Calculations on an Al-for-Si substitution next to a B-for-C substitution (Al_Si–B_C) in 4H-silicon carbide (P6_3mc, #186) (4H polytype, charge +4, C3v symmetry, local vibrational mode: the highest of 2, mostly of atoms other than the defect's B, 2-fold degenerate, in a phonon gap) with r2SCAN yield a share of the mode's kinetic energy (on a nearby C, the 4th highest in share of 4 such) of 0.04 and a share of the mode's kinetic energy (on a C 1.75 Å from the defect's B) of 0.04.
With r2SCAN, we obtain for Al on In's site next to Si on In's site in bixbyite In2O3 (Ia-3) (charge +1, C1 symmetry, local vibrational mode: the highest of 8 found about its light atoms, mainly a stretch of O-Si) (remark: the structure may be metastable in r2SCAN; the defect has a further local mode, which wasn't calculated) a share of the mode's kinetic energy (on the defect's Si) of 0.45, a share of the mode's kinetic energy (on an O 1.67 Å from the defect's Si) of 0.38, a share of the mode's kinetic energy (on an O 1.69 Å from the defect's Si) of 0.05, a share of the mode's kinetic energy (on an O 1.70 Å from the defect's Si) of 0.05 and an angle of the motion from a ⟨111⟩ direction (for the defect's Si) of 19 degrees.
Calculations on a Fe-for-Ga substitution next to a Li-for-Ga substitution (Fe_Ga–Li_Ga) in GaN (gallium nitride) (charge -2, Cs symmetry, local vibrational mode: the 6th highest of 9, mainly a stretch of N-Li, in a phonon gap) with r2SCAN yield a share of the mode's kinetic energy (on the defect's Li) of 0.45, a share of the mode's kinetic energy (on an N 2.05 Å from the defect's Li) of 0.42, a share of the mode's kinetic energy (on a nearby Fe) of 0.02 and an angle of the motion from the c axis (for the defect's Li) of 57 degrees.
With r2SCAN, we obtain for a Si-for-Hf substitution next to a Sr-for-Hf substitution (Si_Hf–Sr_Hf) in HfZrO4 (HZO) (Pc, #7) (polar orthorhombic phase, Hf and Zr in alternate (001) planes, charge -2, C1 symmetry, local vibrational mode: the 3rd highest of 3, mainly a stretch of O-Si) (remark: may lie within the host's longitudinal optical band) a share of the mode's kinetic energy (on an O 1.67 Å from the defect's Si) of 0.54, a share of the mode's kinetic energy (on the defect's Si) of 0.24, a share of the mode's kinetic energy (on an O 1.66 Å from the defect's Si) of 0.06 and a share of the mode's kinetic energy (on an O 1.71 Å from the defect's Si) of 0.03.
Calculations on a Ti-for-Hf substitution next to a native O interstitial (Ti_Hf–O_i) in ferroelectric orthorhombic hafnium oxide (charge 0, at a 3-fold site of O, C1 symmetry, local vibrational mode: the only one, mainly a stretch of O-O) with r2SCAN (remark: the structure may be metastable in r2SCAN) yield a share of the mode's kinetic energy (on the defect's O) of 0.49 and a share of the mode's kinetic energy (on an O 1.44 Å from the defect's O) of 0.48.
With r2SCAN, we obtain for the Ge vacancy next to H in an interstitial position (V_Ge–H_i) in α-quartz germanium dioxide (charge -1, C1 symmetry, local vibrational mode: the 3rd highest of 5, mostly of atoms other than the defect's H and O, in a phonon gap) a share of the mode's kinetic energy (on an O 1.02 Å from the defect's H) of 0.74, a share of the mode's kinetic energy (on a nearby Ge) of 0.17 and a share of the mode's kinetic energy (on a nearby O) of 0.03.
Calculations on O in an interstitial position (O_i) in InP (indium phosphide) (charge 0, C1 but nearly Cs symmetry, local vibrational mode: the 4th highest of 5 found about its light atoms, mostly of atoms other than the defect's O) with r2SCAN (remark: the defect has a further local mode, which wasn't calculated; may lie within the host's longitudinal optical band) yield a share of the mode's kinetic energy (on a P 1.58 Å from the defect's O) of 0.65, a share of the mode's kinetic energy (on a nearby In, the higher in share of 2 such) of 0.04 and a share of the mode's kinetic energy (on a nearby In, the lower in share of 2 such) of 0.03.
Calculations on a C-for-B substitution next to a Mg-for-B substitution (C_B–Mg_B) in hexagonal boron nitride (at the measured lattice, charge 0, C1 symmetry, local vibrational mode: the only one, mainly a stretch of N-C) with r2SCAN (remark: may lie within the host's longitudinal optical band) yield a share of the mode's kinetic energy (on the defect's C) of 0.43, a share of the mode's kinetic energy (on an N 1.30 Å from the defect's C) of 0.27, a share of the mode's kinetic energy (on an N 1.39 Å from the defect's C) of 0.02 and an angle of the motion from the c axis (for the defect's C) of 86 degrees.
With r2SCAN, we obtain for a Li-for-Zn substitution next to a N-for-Se substitution (Li_Zn–N_Se) in ZnSe (zinc selenide) (charge -1, C3v symmetry, local vibrational mode: the highest of 3, 2-fold degenerate) (remark: the cell may be too small) a share of the mode's kinetic energy (on the defect's N) of 0.92, a share of the mode's kinetic energy (on a Zn 1.98 Å from the defect's N, the highest in share of 3 such) of 0.03, a share of the mode's kinetic energy (on a Zn 1.98 Å from the defect's N, the 2nd highest in share of 3 such) of 0.03 and a share of the mode's kinetic energy (on a Zn 1.98 Å from the defect's N, the 3rd highest in share of 3 such) of 0.03.
Calculations on a Mg-for-Ga substitution next to an O-for-P substitution (Mg_Ga–O_P) in GaP (gallium phosphide) (charge -2, Cs symmetry, local vibrational mode: the 2nd highest of 4, shared by the defect's O and Mg) with r2SCAN yield a share of the mode's kinetic energy (on the defect's O) of 0.72, a share of the mode's kinetic energy (on the defect's Mg) of 0.23 and an angle of the motion from a ⟨100⟩ direction (for the defect's O) of 25 degrees.
With r2SCAN, we obtain for a Hf-for-La substitution next to a native O interstitial (Hf_La–O_i) in A-type lanthanum oxide (charge -1, C3 but nearly C3v symmetry, local vibrational mode: the 2nd highest of 4, mostly of atoms other than the defect's O) (remark: the structure may be metastable in r2SCAN) a share of the mode's kinetic energy (on an O 2.43 Å from the defect's O) of 0.28, a share of the mode's kinetic energy (on an O 2.99 Å from the defect's O) of 0.19, a share of the mode's kinetic energy (on an O 2.98 Å from the defect's O) of 0.18, a share of the mode's kinetic energy (on an O 3.02 Å from the defect's O) of 0.18 and a share of the mode's kinetic energy (on the defect's O) of 0.02.
With r2SCAN, we obtain for C on As's site next to a vacancy of As in zinc-blende AlAs (F-43m) (charge +2, Cs symmetry, local vibrational mode: the 7th highest of 8, in a phonon gap) (remark: the structure may be metastable in r2SCAN) a share of the mode's kinetic energy (on an Al 2.03 Å from the defect's C, the higher in share of 2 such) of 0.23, a share of the mode's kinetic energy (on an Al 2.03 Å from the defect's C, the lower in share of 2 such) of 0.20, a share of the mode's kinetic energy (on the defect's C) of 0.10, a share of the mode's kinetic energy (on an Al 2.04 Å from the defect's C) of 0.07, a share of the mode's kinetic energy (on a nearby As, the highest in share of 3 such) of 0.07 and a share of the mode's kinetic energy (on a nearby As, the 2nd highest in share of 3 such) of 0.06.
Calculations on a C-for-Al substitution next to a C-for-O substitution (C_Al–C_O) in α-alumina (charge 0, C1 symmetry, local vibrational mode: the 2nd highest of 3) with r2SCAN yield a share of the mode's kinetic energy (on the other of the defect's two C) of 0.66, a share of the mode's kinetic energy (on an O 1.37 Å from the defect's C) of 0.17, a share of the mode's kinetic energy (on an O 1.38 Å from the defect's C) of 0.08 and an angle of the motion from the c axis (for the other of the defect's two C) of 89 degrees.
Calculations on In on a lattice site next to Li in an interstitial position (In_Ge–Li_i) in Ge (germanium) (at the measured lattice, charge 0, C3v symmetry, local vibrational mode: the highest of 2, mainly a stretch of In-Li) with r2SCAN yield a share of the mode's kinetic energy (on the defect's Li) of 0.87, a share of the mode's kinetic energy (on an In 2.59 Å from the defect's Li) of 0.06 and an angle of the motion from a ⟨111⟩ direction (for the defect's Li) of 1 degrees.
Calculations on the Zr vacancy next to H in an interstitial position (V_Zr–H_i) in ZrSiO4 (zirconium silicate) (I4_1/amd, #141) (charge -1, C1 symmetry, local vibrational mode: the 2nd highest of 3, mainly a stretch of Si-O, in a phonon gap) with r2SCAN yield a share of the mode's kinetic energy (on the defect's O) of 0.58, a share of the mode's kinetic energy (on a Si 1.71 Å from the defect's O) of 0.27, a share of the mode's kinetic energy (on an O 1.49 Å from the defect's O) of 0.07 and an angle of the motion from the c axis (for the defect's O) of 57 degrees.
Calculations on a N-for-O substitution next to a P-for-Si substitution (N_O–P_Si) in HfSiO4 (hafnium silicate) (I4_1/amd, #141) (charge +1, Cs symmetry, local vibrational mode: the only one) with r2SCAN (remark: may lie within the host's longitudinal optical band) yield a share of the mode's kinetic energy (on the defect's P) of 0.26, a share of the mode's kinetic energy (on an O 1.54 Å from the defect's P, the highest in share of 3 such) of 0.19, a share of the mode's kinetic energy (on an O 1.54 Å from the defect's P, the 2nd highest in share of 3 such) of 0.10, a share of the mode's kinetic energy (on an O 1.54 Å from the defect's P, the 3rd highest in share of 3 such) of 0.10, a share of the mode's kinetic energy (on the defect's N) of 0.05 and an angle of the motion from the c axis (for the defect's P) of 15 degrees.